MACE-MPA-0 (machine-learned potential) gives the (11-20) facet of NiZnInBi (P3m1) (6.4-Å-thick slab) a specific surface energy of 0.59 J/m2.
DFT-PBE gives the (10-10) facet of hafnium nitride (P63/mmc) (5.5-Å-thick slab) a ⟨dNN⟩ of 2.178 angstrom, a separation of the film's two opposite outermost atomic planes of 4.009 angstrom and a smallest interatomic separation of 2.158 angstrom.
DFT-PBEsol predicts that a Ti substitutional on Al in Li2GaAlO4 (C2221) (dopant: Ti, 12.5%) has a maximum atom-resolved spin moment of 0.400 μB.
DFT-PBE predicts that MnCoFe5Ni (P4/mmm) has an average DOS within approximately ±0.4 eV of the Fermi level of 1.110 states/eV per atom, a spin polarisation of the electronic states near the Fermi level of -10.21 % and a maximum atom-resolved spin moment of 2.641 μB.
PBE0 predicts that the neutral N vacancy (site 1 of 4) in Al2TaNbN4O2 (P1) (30-atom supercell) (remark: doubtful) has a theoretical maximum gap around the Fermi energy of 1.851 eV.
PBE+D3(BJ) gives the (101) facet of Na4SSe (P4/mmm) (15.3-Å-thick slab) an IP of 3.99 eV.
DFT-r2SCAN gives a neutral Al vacancy in NiAs-type AlAs (P63/mmc) (72-atom cell, As-rich) a defect formation energy of 0.99 eV.
DFT-PBEsol predicts that the (001) facet of W3Mo2 (C2/m) (5.0-Å-thick slab) has a specific surface energy of 3.68 J/m2.
PET-MAD-S 1.6 (machine-learned potential) predicts that PtSeTe (P3m1) (remark: doubtful: it relaxed to a cell whose proportions differ from the given one's by over 8%) has a formation energy from the elements of -0.45 eV per atom.
PET-OMAD-S (machine-learned potential) gives the (010) facet of HgP4 (P21/c) (10.4-Å-thick slab) a specific surface energy of 0.61 J/m2.
vdW-DF2 gives V2AlGaO6 (R3) a theoretical E_gap of 0.00 eV.
revPBE predicts that a Br substitutional on Se (next to 3 Bi) in a sheet of Bi3SbSe3Te3 (sublattice concentration 1/6) (remark: doubtful: it includes the strain energy of another functional's geometry) has a substitutional energy of 0.08 eV.